Calculated properties

SrCu(0001) surface (No. 194) | RPBE (remark: on (0001), next to Cu and Sr) | Ea(N₂(g) dissociative adsorption, RPBE): 1.81 eV | dissociative chemisorption energy of N₂ with fragments on neighbouring sites at the RPBE level: 0.77 eV | RPBE energy of the N₂ dissociation transition state relative to the gas-phase molecule and clean surface: 1.806 eV